At the r²SCAN+U level, Ba2CrWO6 (I4/mmm) (at 300 K) shows a frequency at 50% cumulative lattice thermal conductivity of 75 1/cm and a frequency at 90% cumulative lattice thermal conductivity of 309 1/cm.
At the r²SCAN+U level, Ag₂F₈NiRh (P2/m, no. 10) (at 300 kelvin) shows a frequency at 50% cumulative lattice thermal conductivity of 48 1/cm and a frequency at 90% cumulative lattice thermal conductivity of 231 1/cm.
At the r²SCAN level, O₆Pd₂Sr₃ (C2/c, no. 15) (at 600 kelvin) shows a frequency at 50% cumulative lattice thermal conductivity of 63 1/cm and a frequency at 90% cumulative lattice thermal conductivity of 170 1/cm.
According to r²SCAN+U, O′3-type Co₂Na₃O₆Sb (at 600 kelvin) has a frequency at 50% cumulative lattice thermal conductivity of 84 1/cm and a frequency at 90% cumulative lattice thermal conductivity of 219 1/cm.